First-principles data

[PBEsol] Rb2NaGaI4 in P2/m: GH = 6.85 GPa, VRH Young's modulus = 17.78 GPa, Poisson's ratio (Hill) = 0.298, polycrystalline longitudinal elastic wave velocity vl = 2.450 km/s, vt (polycrystal) = 1.313 km/s